Calculated properties

Task: estimate the DFT-PBEsol result for Pb₂Ir₂O₇ (Fd-3m) (+1% biaxial strain in the (111) plane).
Answer: energy relative to the unstrained structure 2.395 meV/atom and average in-plane stress (σxx + σyy)/2 (tensile > 0) 3.469 GPa